First-principles data

ordered Cd0.5Zn0.5Te0.75Se0.25 in C2, no. 5, at 300 K / r2SCAN+rVV10 / a-axis κ_ph within one 100 nm crystallite: 2.2 W/m·K / lattice contribution to the thermal conductivity along b within one grain of size 100 nm: 2.4 W/m·K / lattice thermal conductivity κ_L of an individual 100 nm crystallite along the c axis: 2.4 W/m·K